Calculated properties

r2SCAN+SOC run on Rb3SrMn2F9 (P-3m1, trigonal) finished: orbital moments (spins along c, Mn) = 0.002 μB, orbital moments (spins along a, Mn) = 0.002 μB
r2SCAN run on Ti(AsO4)F (C2/c, monoclinic) finished: rms displacement along one axis at 298 K (Ti) = 0.078 Å, rms displacement along one axis at 298 K (As) = 0.074 Å, rms displacement along one axis at 298 K (O) = 0.101 Å, rms displacement along one axis at 298 K (F) = 0.105 Å
r2SCAN with HSE06 band edges run on M-LiTa3O8, tantalum-site tungsten, 4e site (0, 0.67, 0.25) finished: zero phonon line (hole capture at charge 0) = 3.80 eV, relaxation energy (hole capture at charge 0) = 0.84 eV, mean phonon energy (hole capture at charge 0) = 96 meV, emission peak if radiative (hole capture at charge 0) = 2.96 eV, emission width at 300 K (hole capture at charge 0) = 0.69 eV
r2SCAN+rVV10 run on amorphous antimony-tellurium (26 at.% Sb and 74 at.% Te) (remark: a learned potential made the glass; this method failed its lab check; its conductivities tend to be low) finished: Allen-Feldman thermal conductivity (100 K) = 0.151 W/(m K), Allen-Feldman thermal conductivity (150 K) = 0.157 W/(m K), Allen-Feldman thermal conductivity (200 K) = 0.159 W/(m K), Allen-Feldman thermal conductivity (250 K) = 0.160 W/(m K), Allen-Feldman thermal conductivity (400 K) = 0.162 W/(m K), Allen-Feldman thermal conductivity (500 K) = 0.162 W/(m K)
r2SCAN+rVV10 run on AgTe2Se3 (I4/mmm, tetragonal) finished: daylight through a 10 nm film = 24 %
GW (G0W0@r2SCAN) run on MgCd4O5 (I-4, tetragonal) finished: calculated band gap = 1.81 eV
r2SCAN+SOC run on CdMnCl4 (R-3m, rhombohedral) finished: orbital moments (spins along c, Mn) = 0.005 μB, orbital moments (spins along a, Mn) = 0.004 μB
r2SCAN run on Mg2Ir5SiB2 (P4/mbm, tetragonal) finished: field gradient's asymmetry (B) = 0.51, quadrupole coupling size (B) = 0.155 MHz, highest NQR line (B) = 0.081 MHz
r2SCAN+rVV10 with HSE06 band edges run on TiO2(101) (I41/amd)/PbSe(110) (Fm-3m) junction (remark: this method missed its lab check) finished: conduction offset (film less substrate) = 0.00 eV
HSE06+SOC run on YAsTe (Pnma) finished: undoped conductivity over relaxation time (c, 300 K) = 41 ×10¹⁸ per Ω m s, undoped conductivity over relaxation time (c, 600 K) = 44 ×10¹⁸ per Ω m s, undoped conductivity over relaxation time (c, 900 K) = 50 ×10¹⁸ per Ω m s
r2SCAN+U shifted to the HSE06 gap run on Ba5V5O14 (C2/m, monoclinic) finished: refractive index at 589 nm (at 10° from c) = 0.49, refractive index at 589 nm (nearly perpendicular to the bc plane) = 1.27, refractive index at 589 nm (along b) = 1.15
r2SCAN run on Hf2V3Ga (R-3m, rhombohedral) finished: Curie Weiss temperature = -171 K
r2SCAN+SOC run on rhombohedral Sb2Se3 (R-3m), electrons (remark: The undoped crystal's own electrons and holes change the coefficient by 10 μV/K or more up to 10¹⁸ per cm³ at 300 K, up to 10¹⁹ at 600 K and up to 10¹⁹ at 900 K, and the second set's often at heavier doping and lower temperature too. Those values, of which some even have their sign reversed, hang on the gap, and on giving electrons and holes the same relaxation time. r2SCAN usually makes a gap too narrow. HSE06 gives these bands a gap of 0.19 eV) finished: highest power factor over relaxation time (600 K) = 19 ×10¹⁰ W/(m K² s), highest power factor over relaxation time (900 K) = 47 ×10¹⁰ W/(m K² s)
r2SCAN run on Na3Ag3HgCl8 (R-3m, rhombohedral) finished: field gradient Vzz (Hg) = -0.192 ×10²¹ V/m², field gradient's asymmetry (Hg) = 0.00, quadrupole coupling size (Hg) = 1.79 MHz, highest NQR line (Hg) = 0.896 MHz
r2SCAN+SOC run on orthorhombic V2O5 (Pmmn, orthorhombic) finished: undoped Seebeck coefficient (a, 900 K) = -631 μV/K, undoped Seebeck coefficient (c, 900 K) = 1078 μV/K
r2SCAN run on PdSeO4 (C2/c, monoclinic) finished: electron Frohlich coupling = 2.19, electron polaron binding = 150 meV, electron polaron mass = 6.7 m_e